Compound  Symmetry  Case  Method  Remark  Result
bridgmanite (MgSiO3)  Pnma  Mn-for-Mg substitution (MnMg)  r2SCAN with HSE06 band edges  -  E(3+/2+) - E_VBM 0.20 eV; E_CBM - E(3+/2+) 7.74 eV; E(2+/+) - E_VBM 1.75 eV; E_CBM - E(2+/+) 6.18 eV; E(+/0) - E_VBM 2.77 eV; E_CBM - E(+/0) 5.17 eV
Y4GeS3 (100)  I4/mmm  top layer Y4GeS3, then Y4GeS3  r²SCAN  -  direction-averaged surface stress (tensile positive) 1.4 N/m
Sr0.1Ca0.9MoO4  I41/a  random solid solution  HSE  -  calculated band gap Eg 4.92 eV
ordered Hg0.5Zn0.5S  P-4m2  S-site vacancy (VS), in the growth that favours it most  r2SCAN with HSE06 band edges  further charges may be stable  defect formation enthalpy with the Fermi energy at midgap 1.13 eV
HfO2  Pca21  Al on Hf's site next to Ta on Hf's site  HSE  the host may rearrange around Al_Hf(+1)  binding energy (energy cost of separating the pair) for Fermi level at the host's own trapped hole's level 0.15 eV
MgCdGe2As4  I-4  Ge vacancy, site 2d at 0 0.5 0.75  r2SCAN+rVV10 with HSE06 band edges  further charges may be stable  E(2+/0) - E_VBM 0.04 eV; E_CBM - E(2+/0) 1.07 eV; E(0/2-) - E_VBM 1.06 eV; E_CBM - E(0/2-) 0.05 eV
GaAl3N4  Pm  interstitial H, in the growth that favours it most  r2SCAN with HSE06 band edges  -  formation energy at the VBM for charge state +1 -0.14 eV; formation energy at the VBM for charge state 0 3.61 eV; formation energy at the VBM for charge state -1 5.93 eV
inverse perovskite La3InO (100)  -  top layer La2O, then LaIn  r2SCAN+rVV10  -  work function 2.76 eV
PbPt2O4 (10-1)  P-1  top layer a half-occupied layer of Pb, then O  r²SCAN  -  work function 5.20 eV
L12 CoPt3 (111)  -  top layer CoPt3, then CoPt3  r²SCAN  -  surface energy σ 1.73 J/m²
Mn2Co4GaSi  R-3m  (0001) surface, ending in half a plane of Ga over Co  r²SCAN  -  work function 4.57 eV
Zn2SnSiP4  I-4  Si and Sn on each other's sites, charge: 0  r²SCAN  -  formation energy of a pair of neighbouring anti-site defects 0.18 eV
CsCN5  P21/c  (10-2) surface, ending in half a plane of N over N, from the bulk band edges  r²SCAN  -  CBM depth below vacuum 3.05 eV
chalcopyrite AgGaTe2 (101)  -  top layer Te, then Ga, from the bulk band edges  r2SCAN+rVV10  -  ionization potential (IP) 5.16 eV
beta-Si3N4  -  C-C pair (CSi–CSi)  PBE0  -  binding energy (energy cost of separating the pair) for C_Si[0] + C_Si[+] → (C_Si-C_Si)[+] 0.77 eV; binding energy (energy cost of separating the pair) for C_Si[0] + C_Si[0] → (C_Si-C_Si)[0] -0.11 eV; binding energy (energy cost of separating the pair) for C_Si[2-] + C_Si[0] → (C_Si-C_Si)[2-] 2.02 eV
Ni5Pt6 (-211)  P1  top layer Ni5Pt6, then Ni5Pt6  r²SCAN  -  averaged surface energy E_surf 1.76 J/m²; mean tensile surface stress averaged over in-plane directions 3.2 N/m
orthorhombic BaSiO3  -  N-for-O substitution (NO), site 4a at 0.18 0.28 0.54  HSE  -  luminescence band width at room temperature for capture of an electron by the defect with charge 0 0.79 eV
AuGaS2  Cc  H at an interstitial site (H_i)  DD-RSH-CAM  -  E(+/-) - E_VBM 1.73 eV; E_CBM - E(+/-) 0.87 eV
TiN0.5C0.5  Fm-3m  random solid solution  r²SCAN  -  cell volume per atom 9.8 Å³/atom
hafnon (HfSiO4)  -  neutral Si-site vacancy (VSi), Si-rich  r²SCAN  -  total magnetic moment change ΔM 0.0 μ_B
wurtzstannite Cu2ZnGeS4  -  Cu-on-Zn antisite (CuZn)  DD-RSH-CAM  -  E(0/-) - E_VBM 0.81 eV; E_CBM - E(0/-) 1.51 eV
Sr3Ga4O9  P-1  Tb-for-Sr substitution (TbSr), site 2i at 0.06 0.05 0.19, in the growth that favours it most  r2SCAN with HSE06 band edges  further charges may be stable  defect formation enthalpy with the Fermi energy at midgap -0.62 eV
KDyS2  R-3m  K on Dy's site  r2SCAN+rVV10 with HSE06 band edges  further charges may be stable; 4f levels left out  E(-/2-) - E_VBM 0.95 eV; E_CBM - E(-/2-) 2.27 eV
ZnInGaSe4 (110)  I-4  top layer a half-occupied layer of InSe2, then Se, from the bulk band edges  HSE  -  CBM depth below vacuum 4.14 eV